Calculated properties

We ran r²SCAN+rVV10 on atomic H adsorbed on α-cristobalite SiO2(101) with 2.4 OSiMe3 and 2.4 OH per nm² (coverage 0.61 per nm²) (remark: one of several forms of this termination; at best metastable, as a reacted form is lower in r2SCAN+rVV10) and found that its slab deformation energy is 0.01 eV, its E_int between the deformed adsorbate and surface is -0.13 eV, its non-local van der Waals contribution to the adsorption energy is -0.05 eV, its ΔZPE of adsorption is 0.04 eV and its largest harmonic wavenumber of the adsorbed species is 309 cm-1.